Computed values

We ran r2SCAN+U on silver cobaltite (space group No. 194) (temperature: 600 K) and found that its 50% quantile of the κL-weighted phonon frequency distribution is 162 cm^-1 and its 90% quantile of the κL-weighted phonon frequency distribution is 333 cm^-1.
We ran r2SCAN+U on FeVF6 (space group No. 148) (temperature: 600 K) and found that its 50% quantile of the κL-weighted phonon frequency distribution is 81 cm^-1 and its 90% quantile of the κL-weighted phonon frequency distribution is 308 cm^-1.
When ZnFe(CO3)2 (space group No. 2) (temperature: 600 K) is calculated with r2SCAN+U, the 50% quantile of the κL-weighted phonon frequency distribution is 95 cm^-1 and the 90% quantile of the κL-weighted phonon frequency distribution is 277 cm^-1.
We ran DFT-r2SCAN on LiCuO (space group No. 139) (temperature: 300 K) and found that its 50% quantile of the κL-weighted phonon frequency distribution is 59 cm^-1 and its 90% quantile of the κL-weighted phonon frequency distribution is 183 cm^-1.
We ran r2SCAN+U on calcium manganese diphosphate (space group No. 2) (temperature: 300 K) and found that its 50% quantile of the κL-weighted phonon frequency distribution is 69 cm^-1 and its 90% quantile of the κL-weighted phonon frequency distribution is 239 cm^-1.
We ran DFT-r2SCAN on NaGe2N3 (space group No. 36) (temperature: 600 K) and found that its 50% quantile of the κL-weighted phonon frequency distribution is 75 cm^-1 and its 90% quantile of the κL-weighted phonon frequency distribution is 224 cm^-1.
When BaCaZnBi2 (space group Cmc21) (at 600 K) is calculated with r2SCAN+rVV10, the 50% quantile of the κL-weighted phonon frequency distribution is 32 cm^-1 and the 90% quantile of the κL-weighted phonon frequency distribution is 88 cm^-1.
We ran r2SCAN+rVV10 on TaNSe (space group R-3m) (at 600 K) and found that its 50% quantile of the κL-weighted phonon frequency distribution is 72 cm^-1 and its 90% quantile of the κL-weighted phonon frequency distribution is 157 cm^-1.